{"formula": "slab model of the tetragonal HfO2 (001) surface (P42/nmc, free-standing, 6 cation layers)", "case": "orientation given for a 3.6 × 3.6 × 5.2 Å bulk cell, 1 × 2 nitrogen atoms replacing 1 × 3 oxygen atoms per 25 Å² cell on each face", "xc": "one-shot HSE06 on r2SCAN+rVV10 orbitals and geometries", "remark": "not checked against measurements; the film left that phase as it relaxed, and what it became depends on the search; the k-mesh can miss a band edge", "ionization energy averaged over both surfaces [eV]": 7.63, "electron affinity E_vac − EC (avg. of both sides) [eV]": 3.02, "calculated band gap (counting any surface states) [eV]": 4.61}
{"formula": "slab model of the tetragonal ZrO2 (101) surface (P42/nmc, free-standing, 6 cation layers)", "case": "hkl relative to a 3.6 Å × 3.6 Å × 5.2 Å cell, unpassivated", "xc": "r2SCAN+rVV10", "remark": "the same calculation in HSE06 missed its lab check; the k-mesh can miss a band edge", "IP (bulk VBM, average of both sides) [eV]": 7.57}
{"formula": "substrate-free Hf0.5Zr0.5O2 film 5 cation layers thick, cut parallel to the (011) plane of the monoclinic P21/c crystal", "case": "alternating Hf and Zr planes, bare surfaces", "xc": "r2SCAN+rVV10", "remark": "not checked against measurements; the k-mesh can miss a band edge", "ionization potential (IP) at the face with the higher vacuum level [eV]": 6.46, "depth of the valence band maximum below the lower of the two surface vacuum levels [eV]": 6.07, "electron affinity of the surface with the higher vacuum level [eV]": 2.48, "EA (lower-vacuum-level face) [eV]": 2.09, "calculated band gap (counting any surface states) [eV]": 3.98}